{"formula": "C15 TaV2", "sg": "Fd-3m", "case": "-1.6% biaxial strain in the (111) plane", "xc": "HISS", "calculated bandgap energy [eV]": 0.00, "expt.": "unstrained TaV2 (C-15, Fd-3m): band gap = 0 eV (a metal, no gap)"}
{"formula": "Ag2GaTlO4", "sg": "P-3m1", "xc": "DFT (r2SCAN)", "N(E) within ~0.2 eV of E_F [states/eV per atom]": 0.180}
{"formula": "HfPdNi2Ge2", "sg": "P4mm", "case": "under biaxial strain of +3% in the (001) plane, other dimensions fixed", "xc": "DFT (r2SCAN)", "remark": "doubtful", "c-axis Drude plasma frequency [eV]": 2.719}
{"formula": "CaB2GeO6", "sg": "R-3", "xc": "vdW-DF2", "calculated smallest direct gap [eV]": 3.709}
{"formula": "BaSiO3", "sg": "R-3m", "case": "+2.4% biaxial strain in the (11-20) plane, other dimensions held", "xc": "DFT (r2SCAN)", "calculated smallest direct gap [eV]": 4.035}
{"formula": "InAl2N3", "sg": "P3m1", "case": "ε_[0001] = +2%, uniaxial", "xc": "DFT (r2SCAN)", "strain-induced change in total energy [meV/atom]": 5.396, "longitudinal stress in uniaxial tension (+) or compression (−) [GPa]": 7.359}
{"formula": "MgPb4Se5", "sg": "C2/m", "xc": "SevenNet-l3i5 (machine-learned potential)", "volume [A^3/atom]": 28.2}
{"formula": "Mg4Rh4PbSi3", "sg": "I4mm", "xc": "DFT (LDA)", "remark": "doubtful: it includes the strain energy of another functional's geometry", "E_f [eV atom⁻¹]": -0.54}
{"formula": "TaVNbRu", "sg": "P4mm", "case": "lattice parameters set to TaVMoRu values", "xc": "DFT (r2SCAN)", "lowest q = 0 optical phonon frequency ν_opt (minus sign if imaginary) [1/cm]": 143.7}
{"formula": "FeCr2SnO6", "sg": "R3", "xc": "DFT (r2SCAN)", "net magnetization [μB per atom]": 0.20}
{"formula": "TaRuPt4", "sg": "F-43m", "xc": "DFT (r2SCAN)", "volume [A^3/atom]": 16.1}
{"formula": "YScIn2N4", "sg": "R-3m", "case": "ε_[0001] = +0.8%, uniaxial", "xc": "MACE-MPA-0 (machine-learned potential)", "strain-induced change in total energy [meV/atom]": 0.482, "longitudinal stress in uniaxial tension (+) or compression (−) [GPa]": 1.500}
{"formula": "Ca2ZnNSb", "sg": "P4/mmm", "xc": "DFT (r2SCAN)", "E_f [eV atom⁻¹]": -0.88}
{"formula": "W3Nb", "sg": "Ama2", "xc": "DFT-PBEsol", "incompressibility [GPa]": 280}
{"formula": "Ag2TiCl6", "sg": "R-3", "xc": "PET-MAD-S 1.6 (machine-learned potential)", "lowest q = 0 optical phonon frequency ν_opt (minus sign if imaginary) [1/cm]": 42.92}
{"formula": "CsScSeTe", "sg": "R3m", "xc": "DFT-PBEsol", "remark": "without LO-TO splitting", "top zone-centre optical mode [1/cm]": 250}
{"formula": "Au2AgIn2Sn", "sg": "P-4m2", "case": "ε_biax = -1.5% in the (001) plane", "xc": "DFT-PBEsol", "N(E) within ~0.2 eV of E_F [states/eV per atom]": 0.338, "⟨σ_∥⟩ (tension positive) [GPa]": -0.686}
{"formula": "Rb3CuI2", "sg": "Immm", "case": "under biaxial strain of +1.5% in the (001) plane, other dimensions fixed", "xc": "r2SCAN+D3(BJ)-ATM", "calculated bandgap energy [eV]": 2.64}
{"formula": "Rh7Co", "sg": "Fm-3m", "xc": "hybrid DFT (HSE06)", "remark": "not the ground state; without LO-TO splitting", "top zone-centre optical mode [1/cm]": 252}
{"formula": "Cu2ZnSnSeTe3", "sg": "Cm", "case": "ε_biax = +3% in the (001) plane", "xc": "DFT (r2SCAN)", "remark": "without LO-TO splitting", "top zone-centre optical mode [1/cm]": 195}
{"formula": "Sc3Pd2Zn3Si", "sg": "P-62m", "xc": "optB88-vdW", "remark": "doubtful", "N(E) within ~0.2 eV of E_F [states/eV per atom]": 0.520}
{"formula": "Ta2MoWC3", "sg": "R3m", "xc": "DFT (r2SCAN)", "resistivity ρ at 300 K [uOhm cm]": 74.0}
{"formula": "Ba4ZnCdAs4", "sg": "Cm", "xc": "DFT-PBEsol", "incompressibility [GPa]": 40}
{"formula": "Y2CN2O2", "sg": "P-3m1", "case": "strained +4.5% in shear between [11-20] and [1-100]", "xc": "optB88-vdW", "strain-induced change in total energy [meV/atom]": 4.227, "τ [GPa]": 2.166}